Simulation summary

Task: estimate the r2SCAN+rVV10 result for Pb2Ac2O7 (space group P21).
Answer: calculated energy gap 0.97 eV

Task: estimate the r2SCAN result for hafnium carbide (HfC) (space group P63/mmc, hexagonal).
Answer: cell volume per atom 14.8 Å³/atom

Task: estimate the G₀W₀@r2SCAN result for lutetium iridium oxide (Lu15IrO24) (space group R-3, rhombohedral).
Answer: calculated direct–fundamental quasiparticle gap difference (G₀W₀, electron–hole interaction neglected) 0.02 eV

Task: estimate the r2SCAN result for the (301) surface of LiCuAl (space group Imma).
Answer: surface energy 1.15 J/m2

Task: estimate the r2SCAN result for calcium titanium nitride (CaTiN2) (space group Pmmn, orthorhombic).
Answer: calculated energy gap 1.09 eV

Q: What does LDA give for LaPd6Sn intermetallic (space group Fm-3m, cubic)?
A: The bulk modulus B is 170 GPa.

Q: What does r2SCAN give for scandium bismuth arsenide (Sc3BiAs) (space group P4/nmm, tetragonal)?
A: The cell volume per atom is 23.0 Å³/atom.

Task: estimate the r2SCAN+rVV10 result for rubidium lithium scandium oxide (RbLi2Sc3O6) (space group P63/mmc, hexagonal).
Answer: bulk modulus B 116 GPa